DFT results

[r²SCAN+D3(BJ)-ATM] Y3PtZn3Si2(10-10) slab (P-62m), film thickness 5.9 Å (remark: doubtful): near-Fermi-level density of states (DOS, window half-width ≈ 0.2 eV) = 0.442 states/eV per atom
[r²SCAN+rVV10] TiTaW (P3m1), Mo_Ta center, 1 out of 9: near-Fermi-level density of states (DOS, window half-width ≈ 0.4 eV) = 1.042 states/eV per atom
[r²SCAN] In7PAs4Sb2 (R3m), In_As^{0} center (site 4 of 4), 42 atoms per supercell, pure elements as reference: ΔE_f = 2.33 eV
[r²SCAN] Cu2Ni4Pd (Cm): mean Pd–neighbor distance (12 nearest neighbors) = 2.556 Å, mean Ni–neighbor distance (12 nearest neighbors) = 2.530 Å
[r²SCAN] D022 TiAl3: near-Fermi-level density of states (DOS, window half-width ≈ 0.4 eV) = 0.434 states/eV per atom
[HSE] YFeIrSi2 (I-4m2), (100) surface, 8.0 Å film (remark: doubtful: it includes the strain energy of another functional's geometry): surface formation energy = 1.61 J m⁻²
[MACE-MPA-0 (machine-learned potential)] MgCrGaS4 (Imma), V_Mg^{0} center, 28 atoms per supercell, pure elements as reference: ΔE_f = 3.38 eV
[MGGAC] ilmenite-type ZnSiO3 (R-3), Ta substituting for Zn, 1 in 8: net spin magnetisation per cell = 3.007 μB, largest local spin magnetic moment μ_spin = 1.774 μB
[SOGGA] La4Pd2Ag5 (P-1), V_Ag^{0} center (site 3 of 3), 33 atoms per supercell: near-Fermi-level density of states (DOS, window half-width ≈ 0.4 eV) = 0.722 states/eV per atom
[optPBE-vdW] GeSi3C3Sn (Pm), As substituting for Sn, 1 in 4: near-Fermi-level density of states (DOS, window half-width ≈ 0.4 eV) = 0.075 states/eV per atom
[r²SCAN+rVV10] V6WGe (Pm-3), Zr_W center, 1 out of 4: substitution energy = 1.24 eV
[r²SCAN+rVV10] YRuZn2 (I4/mmm), Y_Zn^{0} center, 32 atoms per supercell, pure elements as reference: ΔE_f = 1.37 eV
[r²SCAN] Mg7TiH16 (Fm-3m), neutral Ti interstitial, 24-atom cell (remark: doubtful): spin polarization P close to the Fermi level = 16.10 %
[r²SCAN] Sr2CaZn3Sn4 (C222), La_Sr center, 1 out of 6: near-Fermi-level density of states (DOS, window half-width ≈ 0.4 eV) = 0.221 states/eV per atom
[r²SCAN+D3(BJ)] Hf4SnS3Se7 (P3m1): unit cell dimension a = 3.726 Å, c = 30.60 Å
[r²SCAN] RhNiP(100) slab (P4/nmm), film thickness 3.5 Å: work function Φ = 4.82 eV